Computed values

W2MoS6 (P3m1) (-1.5% biaxial strain in the (0001) plane) was studied in PET-MAD-S 1.6+D3(BJ) (machine-learned potential), where its lowest zone-center optical phonon frequency (negative if imaginary) equals 18.34 cm-1.

Within SevenNet-l3i5 (machine-learned potential), Hf3Zr2C4N (R3m) is found to have a lowest zone-center optical phonon frequency (negative if imaginary) of 76.80 cm-1.

Within MACE-MPA-0 (machine-learned potential), ordered Cd0.5Zn0.5GeO3 (R3, no. 146) is found to have a lowest zone-center optical phonon frequency (negative if imaginary) of 85.43 cm-1.

Within MACE-MPA-0 (machine-learned potential), zinc-blende BP (+3% biaxial (001) strain at constant perpendicular cell length) is found to have a lowest zone-center optical phonon frequency (negative if imaginary) of 470.4 cm-1.

B20 FeSi (uniaxial strain ε = -0.8% along [111]) was studied in PBEsol, where its lowest zone-center optical phonon frequency (negative if imaginary) equals 213.5 cm-1.

Ag2AuSn (F-43m) was studied in PET-MAD-S 1.6 (machine-learned potential), where its lowest zone-center optical phonon frequency (negative if imaginary) equals 63.13 cm-1.

ScNbFe4 (P-6m2) was studied in PET-OMat-S (machine-learned potential), where its lowest zone-center optical phonon frequency (negative if imaginary) equals 92.35 cm-1.

Within optB88-vdW, 1T-TiSe2 (P-3m1) is found to have a lowest zone-center optical phonon frequency (negative if imaginary) of 125.5 cm-1.

Within PET-OMat-S (machine-learned potential), Ge3Ru3TaTi2 (Amm2, no. 38) is found to have a lowest zone-center optical phonon frequency (negative if imaginary) of -32.13 cm-1.

Within PBEsol, ordered Ga0.5Al0.5P0.5As0.5 (P3m1, no. 156) ((0001)-plane biaxial strain: +1%) is found to have a lowest zone-center optical phonon frequency (negative if imaginary) of 54.00 cm-1.

Bi2Ca2Zn (Ibam, no. 72) was studied in PET-MAD-S 1.6 (machine-learned potential), where its lowest zone-center optical phonon frequency (negative if imaginary) equals 50.77 cm-1.

Within r²SCAN, CaO3Ti (P4mm, no. 99) is found to have a lowest zone-center optical phonon frequency (negative if imaginary) of 142.4 cm-1, a mean high-frequency relative permittivity of 4.958, a long-wavelength index of refraction (isotropic average) of 2.227 and an optical birefringence (extraordinary minus ordinary) of -0.112. When CaO3Ti (Pnma) is measured, the electronic permittivity is 6 (300 K). When CaO3Ti (perovskite, Pnma) is measured, the refractive index is 2.38 (at 589 nm, mean index). When CaO3Ti (perovskite, orthorhombic, Pnma) is measured, the size of the birefringence is 0.002 (single crystal, at 589 nm).